First-principles data

transition-state theory on r2SCAN+rVV10 predicts that the reaction Ru(EtCp)2 → C14H17Ru* + H* (by C-H scission; Ru(EtCp)2 = bis(ethylcyclopentadienyl)ruthenium) at a full inhibitor layer of 1-hexene (bound by BuCHCH2 → C6H11* + ½ H2; 2.7 per nm²) on bare Cu(111) (1.48 nm² cell, gas at 10 Pa) (remark: not checked against measurements; an unconfirmed saddle; with estimated vibrations) has a Arrhenius activation energy of the reaction from the adsorbed state (250 °C) of 1.39 eV, a log10 of the prefactor of the reaction from the adsorbed state in s⁻¹ (250 °C) of 13.9, a log10 of the rate constant of the reaction from the adsorbed state in s⁻¹ (250 °C) of 0.5, a log10 of the reverse rate constant in s⁻¹ (250 °C) of 6.1 and a log10 of the reaction probability per collision (250 °C) of -10.2. transition-state theory on rev-vdW-DF2//r2SCAN+rVV10 gives the reaction O-[C3H9Si]* + WOCl4 → O-WCl4(O[C3H9Si])* at a full inhibitor layer of (dimethylamino)trimethylsilane (bound by SiMe3(NMe2) + H* → SiC3H9* + C2H7N; 2.7 per nm²) on amorphous Al2O3 with 7.2 OH per nm² (1.11 nm² cell, gas at 10 Pa) (remark: not checked against measurements; one patch of a glass that a learned potential made; the product can fall back, so it assumes a further step that takes 1 s; the slab has a lower form; with estimated vibrations) a log10 of the net rate per site in s⁻¹, ignoring competing reactions (250 °C) of -10.9, a log10 of the net rate per site in s⁻¹, ignoring competing reactions (400 °C) of -9.5 and a log10 of the net rate per site in s⁻¹, ignoring competing reactions (550 °C) of -10.3. transition-state theory on optB88-vdW//r2SCAN+rVV10 predicts that the reaction O-H* + Co(iPr-amd)2 → O-Co(iPr-amd)* + HiPr-amd (Co(iPr-amd)2 = bis(N,N'-diisopropylacetamidinato)cobalt) on amorphous SiO2 with 4.1 OH per nm² (1.45 nm² cell, gas at 10 Pa) (remark: r2SCAN+rVV10 missed its lab check on sticking probabilities; from a constrained structure, not a true saddle; its electronic state is in doubt; one patch of a glass that a learned potential made; the slab has a lower form; with estimated vibrations) has a log10 of the net rate per site in s⁻¹, ignoring competing reactions (150 °C) of 1.9, a log10 of the net rate per site in s⁻¹, ignoring competing reactions (250 °C) of 3.0, a log10 of the net rate per site in s⁻¹, ignoring competing reactions (350 °C) of 1.6 and a log10 of the net rate per site in s⁻¹, ignoring competing reactions (450 °C) of 0.3. optB88-vdW//r2SCAN+rVV10 gives bis(acetylacetonato)dioxomolybdenum adsorbed on bare Ru(0001) (1.57 nm² cell) (remark: not checked against measurements; a bond of the adsorbed molecule is much longer than in the gas) a molecular adsorption energy (negative if bound) of -3.15 eV. r2SCAN+rVV10 gives the reaction Hf(NMe2)4 → C8H23HfN4* + H* (by C-H scission; Hf(NMe2)4 = tetrakis(dimethylamido)hafnium) at a full inhibitor layer of butanethiol (bound by BuSH → C4H9S* + H*; 2.5 per nm²), less one molecule per cell, on bare TiC(100) (1.21 nm² cell) a reacting C-H distance at the transition state (shorter of two) of 1.31 Å, a reacting C-H distance at the transition state (longer of two) of 1.62 Å and a reacting C-C distance at the transition state of 2.92 Å. rev-vdW-DF2//r2SCAN+rVV10 gives bis(ethylcyclopentadienyl)ruthenium adsorbed on a full inhibitor layer of (dimethylamino)trimethylsilane (bound by SiMe3(NMe2) → SiC5H14N* + ½ H2; 0.9 per nm²) on bare (010) surface plane of NiSi (Pnma indexing, shortest cell edge along b) (1.13 nm² supercell) (remark: not checked against measurements; the slab has a lower form) a molecular adsorption energy (negative if bound) of -1.09 eV. transition-state theory on optB88-vdW//r2SCAN+rVV10 predicts that bis(acetylacetonato)dicarbonylruthenium adsorbed on a full inhibitor layer of bis(dimethylamino)dimethylsilane (bound by SiMe2(NMe2)2 → SiC4H12N* + C2H6N*; 1.1 per nm²) on bare (100) face of TiN (10 Pa gas pressure, 1.78 nm² cell) (remark: not checked against measurements; with estimated vibrations) has a log10 of the equilibrium fractional coverage by the intact molecule, ignoring reactions (250 °C) of -5.1. transition-state theory on optB88-vdW//r2SCAN+rVV10 gives the reaction BuPO3H2* → BuPO3H2 at a full inhibitor layer of butylphosphonic acid (bound by BuPO3H2 + OH* → PC4H10O3* + H2O; 3.4 per nm²) on amorphous MoO3 with 4.1 OH/nm² (model of the native oxide on Mo) (1.46 nm² supercell) (remark: r2SCAN+rVV10 missed its lab check on layers' densities and losses; from a constrained structure, not a true saddle; one patch of a glass that a learned potential made; with estimated vibrations) a Arrhenius activation energy of the forward reaction (250 °C) of 1.37 eV and a log10 of the rate constant of the forward reaction in s⁻¹ (250 °C) of 0.3. rev-vdW-DF2//r2SCAN+rVV10 predicts that bis(ethylbenzene)molybdenum adsorbed on amorphous InGaZnO4 surface with an OH density of 6.9 nm⁻² (1.16 nm² supercell) (remark: not checked against measurements; an electron probably moves on adsorption; one patch of a glass that a learned potential made; the slab has a lower form) has a molecular adsorption energy (negative if bound) of -1.25 eV. HSE06-D3(BJ)//r2SCAN+rVV10 predicts that the reaction MoO2(acac)* + H2 → MoHO(OH)(acac)* on amorphous TiO2 with 4.1 OH per nm², carrying the product of O-H* + MoO2(acac)2 → O-MoO2(acac)* + Hacac (1.46 nm² cell) (remark: not checked against measurements; one patch of a glass that a learned potential made; the precursor's own reaction is doubtful) has an activation barrier (from the adsorbed state) of 2.10 eV, a transition-state energy (relative to the separated reactants) of 1.96 eV and a reaction energy (from the separated reactants to the adsorbed products, with the surface annealed) of 0.81 eV. transition-state theory on rev-vdW-DF2//r2SCAN+rVV10 (no better than guessing on published processes) predicts that the initial uptake of MoCl5 with no inhibitor on bare Mo(110) versus hydroxylated monoclinic HfO2(-111), with 2.3 terminal OH and 2.3 bridging OH per nm² (at 10 Pa precursor) (remark: this method missed its lab check on sticking probabilities; first steps on ideal surfaces, not a film's selectivity; this approach missed its lab check on selectivity; uptake on Mo(110) may be too high; uptake on crystalline HfO2 may be too high) has a log10 of the uptake rate on Mo(110) over that on crystalline HfO2 (250 °C) of 0.0, a log10 of the uptake rate on Mo(110) over that on crystalline HfO2 (400 °C) of 0.0 and a log10 of the uptake rate on Mo(110) over that on crystalline HfO2 (550 °C) of 0.0. transition-state theory on rev-vdW-DF2//r2SCAN+rVV10 gives the reaction RuO4 → RuO3* + O* on (110) face of tungsten with a half monolayer of atomic oxygen adsorbed in threefold hollow positions (2×1 periodicity) (10 Pa gas pressure, 1.13 nm² cell) (remark: this method missed its lab check on sticking probabilities; a bond of the adsorbed molecule is much longer than in the gas; a higher saddle may lie on the way; a lower path may exist; includes a rearrangement of the surface; other bonds change too; the product can fall back, so it assumes a further step that takes 1 s) a log10 of the net rate per site in s⁻¹, ignoring competing reactions (150 °C) of -0.3, a log10 of the net rate per site in s⁻¹, ignoring competing reactions (250 °C) of -0.2, a log10 of the net rate per site in s⁻¹, ignoring competing reactions (350 °C) of -0.1 and a log10 of the net rate per site in s⁻¹, ignoring competing reactions (450 °C) of -0.1. transition-state theory on rev-vdW-DF2//r2SCAN+rVV10 predicts that MoO2Cl2 adsorbed on a full inhibitor layer of aniline (bound by aniline → C6H6N* + ½ H2; 3.9 per nm²), less one molecule per cell, on bare TaN(100), cubic phase, distorted (10 Pa gas pressure, 1.54 nm² cell) (remark: not checked against measurements; its electronic state is in doubt; the ideal slab's distortion is peculiar to this cell; with estimated vibrations) has a log10 of the equilibrium fractional coverage by the intact molecule, ignoring reactions (400 °C) of 0.0. transition-state theory on r2SCAN+rVV10 gives MoO2Cl2 adsorbed on a full inhibitor layer of aniline (bound by aniline + NH2* → C6H6N* + NH3; 3.8 per nm²), less one molecule per cell, on aminated monoclinic HfO2(001), with 3.8 bridging NH2 and 3.8 bridging OH per nm² (1.06 nm² cell) (remark: not checked against measurements; the slab has a lower form; with estimated vibrations) a Arrhenius activation energy of molecular desorption (400 °C) of 1.56 eV, a log10 of the prefactor of molecular desorption in s⁻¹ (400 °C) of 18.6, a log10 of the rate constant of molecular desorption in s⁻¹ (250 °C) of 3.5, a log10 of the rate constant of molecular desorption in s⁻¹ (400 °C) of 6.9 and a log10 of the rate constant of molecular desorption in s⁻¹ (550 °C) of 9.0. transition-state theory on optB88-vdW//r2SCAN+rVV10 gives the reaction MoO2Cl2 → MoO2Cl* + Cl* at a full inhibitor layer of pyridine (bound by pyridine → C5H4N* + ½ H2; 4.2 per nm²) on bare Pt(111) slab (10 Pa gas pressure, 1.67 nm² cell) (remark: not checked against measurements; from a constrained structure, not a true saddle; the inhibitors move aside, over an unknown barrier; the top may be a constrained point on the way into the layer; with estimated vibrations) a log10 of the reverse rate constant in s⁻¹ (400 °C) of 9.7. optB88-vdW//r2SCAN+rVV10 gives the reaction O-H* + Hf(NMe2)4 → O-Hf(NMe2)3* + HNMe2 (Hf(NMe2)4 = tetrakis(dimethylamido)hafnium) at a full inhibitor layer of acetylacetone (enol) (bound by Hacac + OH* → C5H7O2* + H2O; 2.5 per nm²) on disordered RuO2 layer on Ru(0001), with 3.8 OH per nm² (a model of ruthenium's native oxide) (1.57 nm² supercell) (remark: not checked against measurements; its electronic state is in doubt; one patch of a glass that a learned potential made) a transition-state energy (relative to the separated reactants) of -1.32 eV, an activation barrier (from the adsorbed state) of 0.40 eV, a shift of the transition-state energy by the inhibitor (inhibited less uninhibited surface, each at its best site) of 1.91 eV and a reaction energy (from the separated reactants to the adsorbed products) of -1.30 eV. ωB97M-V//r2SCAN+rVV10 predicts that the reaction Ru(dmbd)(CO)3 → Ru(dmbd)(CO)2* + CO (Ru(dmbd)(CO)3 = tricarbonyl(2,3-dimethylbutadiene)ruthenium) on (NH2 + H)/Si(100)-(2×1) (1 NH2 and 1 H per dimer, all NH2 on the same side of the row) (1.18 nm² supercell) (remark: not checked against measurements) has a reaction energy (from the separated reactants to the adsorbed products) of 0.30 eV, a reaction energy (from the separated reactants to the separated products) of 0.43 eV and a desorption energy of the gaseous product of 0.13 eV. transition-state theory on ωB97M-V//r2SCAN+rVV10 gives the reaction [C2H4S2]H* + Hf(NMe2)4 → [C2H4S2]Hf(NMe2)3* + HNMe2 (Hf(NMe2)4 = tetrakis(dimethylamido)hafnium) at a full inhibitor layer of 1,2-ethanedithiol (bound by ethanedithiol + NH2* → C2H5S2* + NH3; 3.4 per nm²), less one molecule per cell, on amorphous Si3N4 surface with 4.3 NH2 nm⁻² and 4.3 NH nm⁻² (10 Pa gas pressure, 1.16 nm² cell) (remark: not checked against measurements; its edge-sharing tetrahedra may be unusually reactive; one patch of a glass that a learned potential made; the reference layer relaxed to a lower form; the slab has a lower form; with estimated vibrations) a Arrhenius activation energy of the reaction from the adsorbed state (250 °C) of 0.38 eV, a log10 of the rate constant of the reaction from the adsorbed state in s⁻¹ (250 °C) of 9.4, a log10 of the reverse rate constant in s⁻¹ (250 °C) of 6.2 and a log10 of the reaction probability per collision (250 °C) of -1.2. transition-state theory on rev-vdW-DF2//r2SCAN+rVV10 gives tetrakis(dimethylamido)hafnium adsorbed on a full inhibitor layer of aniline (bound by aniline + OH* → C6H6N* + H2O; 3.3 per nm²), less one molecule per cell, on hydroxylated hexagonal La2O3(0001), with 10.0 OH per nm² (1.20 nm² cell) (remark: not checked against measurements; the slab has a lower form; the surface has many forms, and lower ones may exist; with estimated vibrations) a Arrhenius activation energy of molecular desorption (250 °C) of 0.67 eV, a log10 of the rate constant of molecular desorption in s⁻¹ (150 °C) of 11.1 and a log10 of the rate constant of molecular desorption in s⁻¹ (250 °C) of 12.6. r2SCAN+rVV10 gives the reaction MoO2(acac)* + H2 → MoHO2* + Hacac on MoO2(acac)2-exposed amorphous Ta2O5 (4.7 OH·nm⁻²) carrying O-MoO2(acac)* from reaction with O-H*, with Hacac released (1.27 nm² supercell) (remark: one patch of a glass that a learned potential made; the precursor's own reaction is doubtful; the reference surface relaxed to a lower form; the slab has a lower form) a length of the new Mo-H bond in the product of 1.71 Å. HSE06-D3(BJ)//r2SCAN+rVV10 predicts that the reaction Ru(chd)(CO)3 → C9H7O3Ru* + H* (by C-H scission; Ru(chd)(CO)3 = tricarbonyl(1,3-cyclohexadiene)ruthenium) on amorphous WO3 with 4.1 OH/nm² (model of the native oxide on W) (1.46 nm² supercell) (remark: r2SCAN+rVV10 missed its lab check on barriers; a higher saddle may lie on the way; an unconfirmed saddle; one patch of a glass that a learned potential made) has an activation barrier (from the adsorbed state) of 2.29 eV and a transition-state energy (relative to the separated reactants) of 1.34 eV. transition-state theory on r2SCAN+rVV10 (no better than guessing on published processes) predicts that the initial uptake of MoF6 with no inhibitor on clean NiAl(110) vs. amorphous Si3N4 (4.3 NH2/nm², 4.3 NH/nm²) (at 10 Pa precursor) (remark: this method missed its lab check on sticking probabilities; first steps on ideal surfaces, not a film's selectivity; one patch of a glass that a learned potential made; the slab has a lower form; this approach missed its lab check on selectivity; uptake on NiAl(110) may be too high) has a log10 of the uptake rate on NiAl(110) over that on Si3N4 (250 °C) of 0.2, a log10 of the uptake rate on NiAl(110) over that on Si3N4 (400 °C) of 1.0 and a log10 of the uptake rate on NiAl(110) over that on Si3N4 (550 °C) of 1.7.